SnMo₂S₆ (space group P3m1), neutral Vac_{S} (site 4 of 6), 36-atom host supercell; r²SCAN+rVV10; theoretical electronic gap between occupied and empty levels: 0.000 eV
Zn₂AgSc (space group Fm3̄m), neutral Vac_{Sc}, 32-atom cell, chemical potentials of the pure elements; r²SCAN+SOC; defect formation energy: 1.29 eV
PdKRb₂F₆ (space group I4/m); r2SCAN; unit-cell parameter a: 6.162 Å; cell length c: 9.437 Å
Al₃Ga₈ (space group C2/m), neutral Vac_{Ga} (site 2 of 4), 44-atom host supercell; PBEsol; mean radial displacement of the defect's first coordination shell (positive outward): -0.103 Å; largest displacement magnitude among host-lattice atoms: 0.230 Å
WPO4F (space group C2/c), neutral F vacancy, 28-atom cell, from the pure elements; BEEF-vdW (remark: doubtful: it includes the strain energy of another functional's geometry); defect formation energy: 1.51 eV
MoBiF6 (space group R-3); PBEsol; compression modulus: 9 GPa
MgHgSe2 (space group P1), Li substituting for Hg (site 1 of 2), 1 in 8; HSE06 (remark: doubtful: it includes the strain energy of another functional's geometry); substitutional energy: -0.25 eV
Sn₅SSe₄ (space group C2/m); PBEsol (remark: without LO-TO splitting); maximum zone-center phonon frequency (no LO-TO splitting): 174 1/cm
cubic CdMn₇O₁₂; N12; electronic density of states near the Fermi level (within about 0.4 eV): 0.526 states/eV per atom; DOS spin polarization near EF: -28.33 %; maximum spin magnetic moment on a single atom: 3.620 Bohr magnetons
Cu3AsSe4 (space group I-42m), Sb substituting for Cu (site 2 of 2), 1 in 12; PBEsol; electronic density of states near the Fermi level (within about 0.4 eV): 0.453 states/eV per atom
Cu₄YLa₃S₄Te₄ (space group P1); r2SCAN; electron effective mass: 0.40 m0
InBiNa₂Se₄ (space group P2/m), neutral Vac_{Na} (site 2 of 2), 32-atom cell, chemical potentials of the pure elements; PBEsol+D3(BJ) (remark: doubtful: it includes the strain energy of another functional's geometry); defect formation energy: 3.19 eV
Cu₃CaSr₂O₆ (space group C2/m); SevenNet-0 (machine-learned potential); formation energy per atom: -1.76 eV atom⁻¹
Y₂SrBaF₁₀ (space group C2/m); MS1 (remark: doubtful: it includes the strain energy of another functional's geometry); mixing energy relative to SrYF₅ and BaYF₅ in the Immm structure: -7.100 meV atom⁻¹
La5NS4 (space group I4/mmm), (110) surface, 5.7 Å film; HISS (remark: doubtful: it includes the strain energy of another functional's geometry); E_surf: 0.57 J m-2
(110)-oriented Al₄Ir₅Hf surface (space group P4/mmm), thickness t = 4.2 Å; r2SCAN; vacuum work function: 4.77 eV
HgZn7S8 (space group Cm), neutral H interstitial, 32-atom cell, from the pure elements; r2SCAN; defect formation energy: 1.84 eV
MoSi₇C₈ (space group I4̄m2), B_{Si} (site 1 of 2), 1 out of 14; r²SCAN+D3(BJ)-ATM; substitutional energy: 1.04 eV
RuCr₃V₂Mn₂ (space group Pmmm); AM05 (remark: doubtful: it includes the strain energy of another functional's geometry); formation energy per atom: -0.06 eV atom⁻¹
(112̄0)-oriented Hg₄CdSe₂Te₃ surface (space group R3m), thickness t = 9.0 Å; PBEsol; ionization energy: 5.11 eV
nickel monoselenide (NiSe), thin film exposing the (110) face, thickness ≈ 9 Å, S substituted for the outermost Se; r2SCAN; electronic density of states near the Fermi level (within about 0.2 eV): 0.893 states/eV per atom
Hf2TaS4Se2 (space group P-3m1), Cl substituting for S (site 2 of 2), 1 in 16; rVV10; electronic density of states near the Fermi level (within about 0.4 eV): 0.350 states/eV per atom
WSc₂Ba₃O₉ (space group P3̄m1), neutral Vac_{O} (next to 1 W), 30-atom host supercell; r2SCAN (remark: doubtful); theoretical largest energy gap near the Fermi level: 1.859 eV; theoretical electronic gap between occupied and empty levels: 0.184 eV
HfZrMoZn (space group P4mm), (110) surface, 9.5 Å film; HSE12+SOC; vacuum work function: 4.35 eV
Ga₈Te₃Se₃S₂ (space group Cm), neutral Vac_{S} (site 1 of 2), 32-atom host supercell; TASK; theoretical largest energy gap near the Fermi level: 1.195 eV; theoretical electronic gap between occupied and empty levels: 1.195 eV
(112̄0)-oriented SnHgS surface (space group P3m1), thickness t = 7.9 Å; PBEsol (remark: doubtful: the reference from which the result counts may be unsound); E_surf: 0.23 J m-2
Fe₂CaSiP (space group I4mm), neutral Vac_{Ca}, 25-atom host supercell; r²SCAN+rVV10; DOS spin polarization near EF: -1.49 %; maximum spin magnetic moment on a single atom: 2.430 Bohr magnetons
Bi₂PoSe₂ (space group R3m), two-dimensional (2D) nanosheet, 2 ML; rVV10; theoretical lowest direct bandgap: 0.283 eV
(100)-oriented AuAsO₄ surface (space group I4̄), thickness t = 9.0 Å; PBEsol; E_surf: 0.33 J m-2
TiHfTaSe6 (space group Cm), sheet, 1 layer; HSE06+D3(BJ); electronic density of states near the Fermi level (within about 0.2 eV): 0.290 states/eV per atom
AgCa₅ (space group C2/m); r2SCAN; minimum nearest-neighbour distance: 3.073 Å
Al2O3 (space group Pbcn), V substituting for Al, 12.5% V; SCAN; M_tot per cell: 2 Bohr magnetons; maximum spin magnetic moment on a single atom: 1.841 Bohr magnetons